Simulation summary

ordered In₀.₅Al₀.₅Ni (space group P4/mmm, tetragonal) / DFT-r2SCAN / theoretical E_gap: 0.00 eV
Sr3SiSe (space group Imma) / DFT-r2SCAN / formation energy: -1.05 eV atom⁻¹
KH2PO3Se (space group Cm) / PBE0@PBE / theoretical direct band gap: 5.990 eV
C₃Si (space group Pmma, orthorhombic) / DFT-HSE06 / lattice constant a: 2.789 angstrom / b-axis lattice constant: 2.800 angstrom / unit-cell edge length c: 8.108 angstrom / crystal density: 3.363 g/cm³ / avg. NN distance rNN: 1.683 angstrom / shortest C–X distance (X in the first shell): 1.631 angstrom
ScHf₂Mg₂ (space group I4/mmm, tetragonal) / optPBE-vdW / formation energy: 0.05 eV atom⁻¹
Mn₂ScB₆ (space group Immm, orthorhombic), on the lattice of YMn2B6 / DFT-PBEsol / theoretical E_gap: 0.00 eV
C₁₃H₁₇I₂N₅O₂Pt (space group P1̄, triclinic) / rVV10 / crystal density: 2.497 g/cm³ / avg. NN distance rNN: 1.219 angstrom / lattice constant a: 7.182 angstrom / b-axis lattice constant: 11.97 angstrom / unit-cell edge length c: 11.97 angstrom / I-site bond distance averaged over the first neighbor shell: 2.760 angstrom
CuPt₁₂Mn₃ (space group P4/mmm, tetragonal) / DFT-PBEsol / formation energy: -0.27 eV atom⁻¹
LiGaSTe (space group Cc) / LAK / CBM effective mass: 0.57 m_e
CsPbSb (space group P63mc) / PBEsol+D3(BJ) / theoretical E_gap: 0.60 eV
Ni₁₀Pd₄CoFe (space group C2/m, monoclinic), +1% uniaxial strain along [010] / DFT-PBEsol / lattice constant a: 5.508 angstrom / b-axis lattice constant: 15.14 angstrom / unit-cell edge length c: 5.086 angstrom / crystal density: 9.935 g/cm³ / avg. NN distance rNN: 2.461 angstrom / shortest Ni–X distance (X in the first shell): 2.432 angstrom
IrSr₃C₃P₂N (space group Pm, monoclinic) / DFT-PBEsol / atomic volume: 20.5 Å^3/atom
Pb6SSeTe4 (space group Cm) / r2SCAN+rVV10 / atomic volume: 32.0 Å^3/atom
ordered Hf₀.₅Ti₀.₅SSe (space group P3̄m1, trigonal), +1% biaxial strain in the (0001) plane / r2SCAN+rVV10 / electronic density of states near the Fermi level (within about 0.2 eV): 0.209 states/eV per atom
ordered Mg₀.₂Cd₀.₈S₀.₈Te₀.₂ (space group I4̄m2, tetragonal) / MS2 / directional harmonic mean hole mass ⟨1/mh*⟩⁻¹: 0.578 m_e
C₁₀H₈Cl₂AgI₂N₂ (space group P1̄, triclinic) / DFT (LDA) / theoretical E_gap: 0.00 eV
Al₄In₂PSb₅ (space group Cm, monoclinic), -3.6% biaxial strain in the (001) plane / DFT-r2SCAN (remark: doubtful: two programs disagree under PBEsol) / total energy per atom referenced to zero strain: 30.75 meV/atom
Cu2HgSnS4 (space group I-42m), -1% biaxial strain in the (001) plane / DFT-r2SCAN / atomic volume: 21.2 Å^3/atom
AgRbSiF₆ (space group P312, trigonal) / DFT-PBEsol / CBM effective mass: 0.67 m_e
Fe₄EuCaSi₄ (space group Cmmm, orthorhombic), -1% biaxial strain in the (010) plane / DFT-PBEsol / magnetization M: 0.92 Bohr magnetons per atom
LiS (dilithium disulfide) (space group P6₃/mmc, hexagonal), +4.5% biaxial strain in the (0001) plane, other dimensions held / DFT-PBEsol / total energy per atom referenced to zero strain: 18.36 meV/atom / mean biaxial stress (tension positive): 3.920 GPa
FeMn (space group P3̄m1, trigonal) / rSCAN (remark: doubtful: it includes the strain energy of another functional's geometry) / formation energy: 0.58 eV atom⁻¹
Y3GaO6 (space group Cmc21), +2.4% uniaxial strain along [100] / PET-MAD-S 1.6+D3(BJ) (machine-learned potential) / total energy per atom referenced to zero strain: 5.062 meV/atom / uniaxial stress (+ tensile, − compressive): 5.131 GPa
Ba2UZnO6 (space group Fm-3m), +4.5% biaxial strain in the (001) plane, other dimensions held / DFT-HSE06 / theoretical E_gap: 3.60 eV